hexagonal SnMnZr [P6₃/mmc] / r2SCAN / Fermi-level DOS including spin-orbit effects 0.65 per eV per atom
tetragonal Rh₈Ta [I4/mmm] / r2SCAN / Fermi-level DOS including spin-orbit effects 0.97 per eV per atom / cohesive energy per atom with spin-orbit coupling (SOC) 5.77 eV/atom
orthorhombic RhW₃B₃ [Cmcm] / r2SCAN / Fermi-level DOS including spin-orbit effects 0.40 per eV per atom / cohesive energy per atom with spin-orbit coupling (SOC) 7.00 eV/atom
Cr2MnAuN [Pmm2] / r2SCAN / Fermi-level DOS including spin-orbit effects 0.26 per eV per atom